First-principles data

formula  space group  system  theory  remark  result
amorphous In-Ga oxide (In:Ga = 1:1)  -  Ga atom (bonded to 4 O; 2.85 Å from the defect) at an O vacancy with one H 2.5 Å away (charge -1; as H on metal; the missing O was bonded to 3 In; the metals nearest to the vacant site are In at 1.6 Å, In at 1.9 Å, In at 2.2 Å, Ga at 3.2 Å and In at 3.5 Å)  HSE06 on r²SCAN geometries  such values missed their lab check; a learned potential made the glass; metals trap two of the electrons, and in HSE06 such forms are almost never as stable as charge +1; the sign means little, as η is near 1  C_Q (e²qQ/h) of ⁷¹Ga -21.0 MHz
GaN (P63mc) with Hf on 6.25% of the Ga sites (2.7×10²¹ cm⁻³)  -  periodic array of neutral dopants, at the undoped r2SCAN lattice, no spin-orbit coupling  HSE06 on r²SCAN geometries  not checked against measurements  band center of the lowest Hf d-derived CB state above the valence-band maximum 5.22 eV; bottom of the lowest Hf d level in the conduction band, above the valence band edge 5.03 eV; upper edge of the lowest Hf d-derived band in the conduction band, above the VBM 5.52 eV; occupation of the lowest Hf d level in the conduction band 0.0 %; localisation on the Hf atom of the lowest Hf d band in the conduction band 52 %
rutile (TiO2)  -  Ni dopant on a Ti site, overall spin moment 1 μB when the defect charge is -1, 2 μB when it is -2  DD-r²SCAN + one-dimensional multiphonon theory with HSE06 coupling  depends on the cell's size; such values missed their lab check badly, and real capture can be far faster  electron capture cross section by direct multiphonon emission at 300 K for the defect in charge state -1 1.2e-19 cm²
beta-Ga2O3  -  pair made of a missing O atom and a Ti dopant on a Ga site, CN(Ga site) = 6 O at 2.00 Å on average, CN(O site) = 3 Ga at 1.87 Å on average, total moment 0 μ_B in the +1 charge state and 1 μ_B in the 0 charge state  HSE06 hybrid DFT  the pair isn't bound at some charges; the host also self-traps holes; such barriers missed their lab check, and real ones can be far lower  classical hole capture barrier at charge 0 from the configuration coordinate diagram 1.52 eV; Marcus barrier for valence-band hole capture by the 0 charge state 1.08 eV
the aqueous cleavage of the Si-N bond of Si(NHSiH3)(NH2)2-NH2 (a cluster model of silicon nitride) by two HF  -  3 further explicit waters, etchant at 1 mol/L, its parts already together, associative path  PBE0-D3(BJ)/SMD//B3LYP-D4  this method missed its lab check; ωB97M-V's Si-N barriers are far below those from measured etch rates  ΔG‡(25 °C, largest rise from reactants or any earlier minimum, incl. off-path) 46.6 kJ mol⁻¹; log10 of the Eyring rate constant per bond (s⁻¹) at 25 °C and 1 M preassociated etchant 4.6
amorphous HfOF2  -  reaction Hf(C2H5)3* + F* + C2H6(g) → Hf(C2H5)4* + HF(g) at a top Hf atom (originally bonded to 6 F), 1.39 nm² cell  r²SCAN+rVV10  not checked against measurements; one site of one small amorphous model  reaction energy for uptake of the ligand 3.06 eV
tetragonal-phase (P4mm) PbTiO3(001) with RuO2-terminated SrRuO3(001) top and bottom contacts shorted together  -  17 cation planes thick, ending in PbO, cubic perovskite SrRuO3 strained to fit the film, abrupt single-domain model, with La in place of all the outermost cations at its top interface, polarized away from the top interface, reached by spontaneous reversal from the opposite polarity  LDA on r²SCAN+rVV10 geometries  not checked against measurements; sensitive to spin; carriers spilled into the film in r2SCAN+rVV10, so barriers and fields reflect a pinned band edge, not the interface  electric field across the film thickness (negative when opposing the polarisation) -1.8 MV/cm
α-PbO2-type (TiO2)_16 cell with 2 × In_Ti and 1 × V_O  -  most stable of the configurations tested, unstressed, P1 space group  r²SCAN+rVV10  not checked against measurements; the α-PbO2-type cell's phonons weren't tested  shortest lattice parameter 4.591 Å; median cell edge length 4.967 Å; largest unit cell length 5.544 Å; formula-unit volume 31.60 Å^3; largest atomic shift from an ideal position 0.37 Å
clean Si(001)-(2×1) with its surface layer replaced by As  -  neutral S atom on Si's site, cell cross-section 2.36 nm² parallel to the surface  HSE06-D3(BJ)//r²SCAN+rVV10  r2SCAN+rVV10 missed its lab check; its electronic state is in doubt; may include the trapping of the dopant's carrier  E(layer 4, under a dimer row) − E(layer 9) -0.10 eV; segregation energy from the ninth to the sixth atomic layer, negative if favourable -0.05 eV
gas-to-solid reaction forming one ZrSi2(s) from ZrCl4(g) and 4/3 Si3H8(g), with 2 SiCl2(g) and 16/3 H2(g) as by-products  -  -  RPBE//rev-vdW-DF2  this method missed its lab check, putting depositions too far uphill  ΔEel for the reaction 3.17 eV; ΔrG at 200 °C, pi = 1 bar for every gas 0.28 eV; ΔrG at 300 °C, pi = 1 bar for every gas -0.25 eV; ΔrG at 400 °C, pi = 1 bar for every gas -0.79 eV
amorphous GaZnO_x (Ga/Zn = 1/1)  -  O atom (bonded to 1 Ga and 3 Zn at 1.87 to 2.23 Å), defect-free, melt-quenched sample 3  r2SCAN meta-GGA  such values missed their lab check; a learned potential made the glass  C_Q (e²qQ/h) of ¹⁷O -2.45 MHz; electric-field-gradient (EFG) asymmetry η 0.70
Si–H bond scission by NH2O⁻(aq) in the SiGe model cluster SiH2(GeH3)–H  -  explicit solvation by 3 further H2O, 1 mol dm⁻³ etchant, by an associative mechanism  ωB97M-V/C-PCM//B3LYP-D4  this method missed its lab check  Gibbs energy change ΔG for forming the prereaction complex from the separated reactants at 25 °C 37.2 kJ mol⁻¹; Gibbs energy of the addition intermediate at 25 °C measured from the isolated reactants -6.6 kJ mol⁻¹; G(TS2) − G(separated reactants) for the Si–H bond-breaking and H-transfer step at 25 °C 64.7 kJ mol⁻¹; ΔG of the product complex vs. separated reactants (25 °C) -62.5 kJ mol⁻¹
HfSiO4  I41/amd  P on Si's site next to interstitial H, charge -1, spin 1/2, about C1 symmetry, nucleus: Hf with 8 O at 2.09 to 2.33 Å, 3.76 Å from the atom with the most spin  HSE06 hybrid DFT  this charge is never the stable one  spin density integrated over the atom's Voronoi cell 0.028 electrons; PAW-sphere s spin population of the atom 0.001 electrons; PAW-sphere p spin population of the atom 0.001 electrons; d-orbital spin population in the atom's PAW sphere 0.027 electrons
gaseous ScPhCl2  -  name: dichloro(phenyl)scandium  binary-encounter-Bethe (BEB) theory on Hartree-Fock orbitals with an ωB97M-V threshold  not checked against measurements  Maxwellian electron-impact ionization rate coefficient at Te = 2 eV 5.1e-16 m³/s; Maxwellian electron-impact ionization rate coefficient at Te = 3 eV 4.3e-15 m³/s; Maxwellian electron-impact ionization rate coefficient at Te = 5 eV 2.9e-14 m³/s; Maxwellian electron-impact ionization rate coefficient at Te = 10 eV 1.5e-13 m³/s
aqueous oxidation of the Si-Ge bond of Si(OH)-Ge at a corner of a ten-atom cage cut from silicon and capped with H, as on a (111) face, with Si elsewhere (a cluster model of SiGe) by HO2⁻  -  3 more waters included explicitly, 1 mol dm⁻³ etchant, oxidation proceeds stepwise  PBE0-D3(BJ)/SMD//B3LYP-D4  this method missed its lab check  Gibbs energy change ΔG for forming the prereaction complex from the separated reactants at 25 °C -22.3 kJ mol⁻¹; ΔG_TS1 relative to the sum of the isolated reactants (Si–O bond making, T = 25 °C) 27.7 kJ mol⁻¹; Gibbs energy of the addition intermediate at 25 °C measured from the isolated reactants -0.2 kJ mol⁻¹; Gibbs free energy of TS2 (Ge–O bond formation, Si–Ge and O–O bond cleavage) relative to the separated reactants at 25 °C 12.2 kJ mol⁻¹; ΔG of the product complex vs. separated reactants (25 °C) -414.1 kJ mol⁻¹
amorphous InGaZnO_x (In/Ga/Zn molar ratio 3/2/1)  -  In atom (bonded to 5 O; 2.83 Å from the defect) at interstitial H (charge +1; as a hydroxyl; nearest metals Ga at 2.5 Å, In at 2.6 Å, In at 2.8 Å, In at 3.1 Å and In at 3.3 Å)  LAK on r²SCAN geometries  such values missed their lab check, which had only other elements; a learned potential made the glass  ¹¹⁵In nuclear quadrupole coupling constant (C_Q) 109 MHz
originally bare rutile-type GeO2(110) slab with 1.9 O nm⁻² removed and 2 Cl added in place of each  -  simulation cell with a 1.07 nm² cross-section parallel to the surface  r²SCAN+rVV10  from a provisional projection; sensitive to the slab's thickness  average Cl–Ge ICOHP of added Cl bonded to 2 Ge -4.21 eV; average Cl–Ge ICOBI of added Cl atoms coordinated to 2 Ge 0.50
wurtzite-phase AlN(0001) layer between two platinum (111) contacts held at the same potential  -  8 cation planes thick, fcc Pt strained to fit the film, abrupt single-domain model, with 1/3 H added for each outermost cation at its top interface, at the top electrode  PBEsol on r²SCAN+rVV10 geometries  the same calculation in r2SCAN+rVV10 missed its lab check; an electrode reconstructed; includes any change in the interface's bonding  change in electron barrier height on polarisation reversal (pointing away from the electrode minus towards it) 0.02 eV
Ga in place of one Ta atom 3.7 Å below the N-terminated ε-TaN(10-11) surface  -  -  rev-vdW-DF2  -  h_Ga above the clean-surface top atomic plane -3.67 Å; off-centre displacement of the gallium atom 0.05 Å; Ga–N NN distance 2.14 Å; partial charge on Ga from Bader analysis 1.48 e; maximum host-atom displacement 0.04 Å
a Si dangling bond (backed by three O) near the interface of SiO2 on Si0.75Ge0.25(001) strained to Si  -  3.6 Å into the amorphous SiO2 from interface 2, total charge 0, reaction: Si• + H2O → Si-OH + H  LC-ωPBE + transition-state theory with a kT/h prefactor  one path at one site in one model; the bonds that change differ from those named; the released atom ends up bonded, not free; not checked against measurements  log10 kr (s⁻¹, ZPE-corrected, T = 125 °C) -13.0; log10 kr (s⁻¹, ZPE-corrected, T = 400 °C) -2.2
amorphous InGaZnO_x (In/Ga/Zn molar ratio 3/1/1)  -  O atom (of a hydroxyl; neighbours Zn at 1.98 Å (which has 4 O), In at 2.10 Å (5 O); H at 0.973 Å; 0.97 Å from the defect) at interstitial H (charge +1; as a hydroxyl; nearest metals Zn at 2.4 Å, In at 2.6 Å, In at 2.7 Å, In at 2.8 Å and In at 3.4 Å)  LAK on r²SCAN geometries  such values missed their lab check; a learned potential made the glass; the sign means little, as η is near 1  C_Q (e²qQ/h) of ¹⁷O -6.19 MHz; electric-field-gradient (EFG) asymmetry η 0.90
bixbyite Y2O3  -  pair made of a Si dopant on an Y site and a Ge dopant on an Y site, charge +1, spin 1/2, on the Y site with 6 O at a mean 2.28 Å and the Y site with 6 O at a mean 2.28 Å, about C1 symmetry, nucleus: O with 3 Y at 2.17 to 2.24 Å, 2.59 Å from the atom with the most spin, the lower in isotropic coupling's size of 2 such  HSE06 hybrid DFT  this charge is never the stable one  ¹⁷O isotropic hyperfine coupling constant -39.7 MHz; electron–nuclear dipolar coupling constant T for ¹⁷O (A∥ = A_iso + 2T) -9.63 MHz; ¹⁷O quadrupole coupling constant -1.82 MHz; EFG asymmetry (Vxx − Vyy)/Vzz 0.13; spin density integrated over the atom's Voronoi cell 0.073 electrons; PAW-sphere s spin population of the atom 0.005 electrons
low quartz (SiO2)  -  pair made of the H interstitial and a P dopant on a Si site, overall spin moment 0 μB when the defect charge is 0, 1 μB when it is -1  r2SCAN meta-GGA  one charge is never the lowest (negative U); this method missed its lab check  (0/-) defect level above the top of the valence band 6.31 eV; (0/-) defect level below the bottom of the conduction band 0.30 eV
Zn_4 cluster adsorbed on bare tetragonal W2N(001) adopting the β-Mo2N structure  -  most stable cluster geometry obtained, surface reaction not included  r²SCAN+rVV10  this method missed its lab check; the program warned about an electronic state; the slab's magnetism may be an artefact; the surface is metastable, as it has a lower form  energy per atom to break the cluster up completely into isolated adatoms on the surface 0.06 eV; reaction energy for cluster(N) → cluster(N−1) + isolated adatom, all adsorbed 0.38 eV; E/atom above the bulk metal -0.48 eV; Eb/n relative to isolated gas-phase atoms (positive = bound) 2.17 eV; splitting energy into 2-atom + 2-atom adsorbed clusters 1.19 eV
inward diffusion of N at the Pt(111) surface  -  the most weakly bound atom of an adsorbed layer of 10.6 N atoms/nm² (5 per cell), with the others left on the surface, from its most stable site on the surface to that up to 2.15 Å deep  rev-vdW-DF2  not checked against measurements; metastable, as a structure with two adatoms bonded lies lower  overall activation energy (no ZPE) 1.56 eV; zero-point vibrational energy (ZPVE) correction to the barrier height -0.02 eV; attempt frequency ν0 (T = 300 °C) 7.4e+12 s⁻¹
zinc-blende AlAs  -  pair made of the H interstitial and the H interstitial, charge 0, nearly D2d symmetry, local vibrational mode: the 3rd highest of 3, mainly a rattling of the whole H2 molecule  HSE06 at r²SCAN's lattice  -  harmonic wavenumber for a supercell of 64 lattice sites with single-k-point sampling 553 1/cm
chlorine adatom on Si-terminated NiSi2(111) bearing 10.4 preadsorbed Si atoms per square nanometre  -  1.15 nm² of surface per periodic cell  optB88-vdW//rev-vdW-DF2  the same calculation in rev-vdW-DF2 missed its lab check on clean surfaces  energy of adsorption (negative = exothermic) -3.73 eV; change in adsorption energy relative to the clean surface (positive = weaker binding) -0.17 eV
amorphous InZnO_x (In/Zn = 1/3)  -  Zn atom (bonded to 5 O; to 4 O without the defect; 3.95 Å from the defect) at an O vacancy holding one H (charge +1; as H on metal; the missing O was bonded to 1 In and 3 Zn; nearest metals In at 1.8 Å, Zn at 2.1 Å, Zn at 2.2 Å, Zn at 2.2 Å and In at 3.3 Å)  r2SCAN meta-GGA  such values missed their lab check; a learned potential made the glass  electric quadrupole interaction constant C_Q(⁶⁷Zn) -21.3 MHz; electric-field-gradient (EFG) asymmetry η 0.71
amorphous Ga-Zn oxide (Ga:Zn = 5:1)  -  Zn atom (neighbours O at 1.89, 2.09 and 2.11 Å; H at 1.67 Å; nearest metal Ga at 2.70 Å; 1.67 Å from the defect) at an O vacancy holding one H (charge -1; as H on metal; the missing O was bonded to 2 Ga and 1 Zn; nearest metals Ga at 1.4 Å, Ga at 1.8 Å, Zn at 2.8 Å, Ga at 3.2 Å and Ga at 3.3 Å)  LAK ΔSCF on r²SCAN geometries  not checked against measurements; a learned potential made the glass; metals trap two of the electrons; without the cell's charged background, about 0.2 eV higher per unit of positive charge  ΔEB(Zn 2p) with respect to the pristine-film Zn average 0.19 eV
w-AlN  -  pair made of a missing Al atom and a Si dopant on an Al site, total magnetic moment 2 μB for q = +2 and 3 μB for q = +1, metastable configuration at q = +2  r2SCAN meta-GGA  may be a broken-symmetry spin state; the spin is unsure; the pair isn't bound at some charges; one charge would lose its carrier to a band; such barriers missed their lab check, and real ones can be far lower  classical hole capture barrier at charge +1 from the configuration coordinate diagram 0.36 eV
Al-doped GaN (P63mc, 2.78% of Ga sites substituted, 1.2×10²¹ cm⁻³)  -  periodic dopants in charge state q = 0, undoped lattice parameters from r2SCAN, w/o SOC  LAK on r²SCAN geometries  not checked against measurements  valence-band shift ΔEv relative to the undoped crystal, aligned at the host cores -0.020 eV; spectral weight PKm(k) of the valence band edge state 99 %; VBM weight on Al 0.2 %; doping-induced conduction band edge shift (aligned at the host cores) 0.026 eV; spectral weight retained by the conduction band edge 100 %; Al contribution to the conduction band minimum 0.5 %
m-ZrO2  -  pair made of an Y dopant on a Zr site and a Mg dopant on a Zr site, charge-state-specific ground-state geometry  DD-r²SCAN  the supercell may bias an open shell's anisotropy; not checked against measurements  rate of change of formation energy with (001) in-plane biaxial tensile strain at charge 0 -70 meV/%; slope of defect formation energy vs. axial tensile strain, uniaxial stress in the [100] direction, q = 0 -83 meV/%